Computed values

monoclinic MnMg2Te3 (space group Cc), (010) facet, terminated by MgMnTe2 over MgMnTe2, from the bulk band edges; r2SCAN+rVV10; E_vac − E_CBM: 3.44 eV
TiAg3Zn12 (space group P4/mmm), neutral Ti vacancy, Ti-rich; r2SCAN meta-GGA; energy of formation with atoms fixed at their unrelaxed positions: 1.56 eV; ΔM_net: 0.0 μ_B
zinc-blende ZnSe (space group F-43m), Li on Zn's site next to Li on Zn's site; HSE06 hybrid DFT; Eb ((Li_Zn-Li_Zn)^× from Li_Zn′ + Li_Zn′ + 2 h⁺, positive if bound): 0.60 eV; Eb ((Li_Zn-Li_Zn)′′ from Li_Zn′ + Li_Zn′, positive if bound): -0.43 eV
B19 RhMo (space group Pmma), (101) facet, terminated by Mo over Rh; r2SCAN meta-GGA; outward relaxation of surface Mo atoms relative to the slab center: -0.27 angstrom
orthorhombic Cu2GeSe3 (space group Imm2); r2SCAN meta-GGA; first-neighbor distance r(Ge–Se): 2.37 angstrom; first-neighbor distance r(Cu–Se): 2.39 angstrom
SrLaSbTe (space group R3m), Sb vacancy, in the growth that favours it most; r2SCAN+rVV10 with HSE06 band edges (remark: further charges may be stable); formation energy with the Fermi level at midgap: 0.33 eV
paralaurionite (PbOHCl), O vacancy, in the growth regime where the defect forms most readily; r2SCAN+rVV10 with HSE06 band edges (remark: further charges may be stable); charge-state +2 formation energy (EF at the VB maximum): -1.36 eV; charge-state 0 formation energy (EF at the VB maximum): 1.72 eV
trigonal Na2GeTeO6 (space group P-31c), (11-24) facet, terminated by NaO over GeTeO4; r2SCAN meta-GGA; position of filled surface states above the valence band edge: 0.36 eV; onset of empty surface states below the bulk CB edge: 0.24 eV; mean of the two principal surface stresses (tension positive): 0.4 N/m
corundum (Al2O3), pair made of a substitutional Ge impurity at the Al site and a substitutional Ti impurity at the Al site; PBE0 (remark: some electrons of Ge_Al–Ti_Al(-3) may be the host's own); Eb ((Ge_Al-Ti_Al)′′′ from Ge_Al′′ + Ti_Al′, positive if bound): -0.33 eV
monoclinic C9H7AgN2 (space group P21), H vacancy, 2a site (0.45, 0.34, 0.78), in equilibrium with the host's decomposition products; r2SCAN+rVV10 with HSE06 band edges; charge-state 0 formation energy (EF at the VB maximum): 2.29 eV; charge-state -1 formation energy (EF at the VB maximum): 5.16 eV
orthorhombic LuLaO3 (space group Pnma), substitutional F impurity at the O site, direct coordinates 0.45 0.25 0.62, Wyckoff symbol 4c; r2SCAN with HSE06 band edges (remark: further charges may be stable); PL band width W(300 K) for hole capture by the -1 state: 0.62 eV
tetragonal ReNiSr2O6 (space group I4/m), (101) facet, terminated by half a plane of Ni over O; r2SCAN meta-GGA; on-site magnetic moment μ of the outermost Ni atoms: 1.11 μ_B; on-site magnetic moment μ of the outermost Re atoms: 0.27 μ_B